PET-OMat-S (machine-learned potential) predicts that Mn5Si3 (space group P6_3/mcm, no. 193) (+3% biaxial strain in the (0001) plane, other dimensions held) has a strain-induced change in total energy of 16.70 meV/atom and an average of the two in-plane principal stresses (tension taken as positive) of 6.114 GPa.

GGA-PBE predicts that ordered Ca0.5Sr0.5TiO3 (space group P4mm, no. 99) (+3% biaxial strain in the (001) plane) has a strain-induced change in total energy of 17.61 meV/atom and an average of the two in-plane principal stresses (tension taken as positive) of 7.971 GPa.